compound  space group  functional  theoretical band gap [eV]
WPt7  Fm-3m  DFT (LDA)  0.00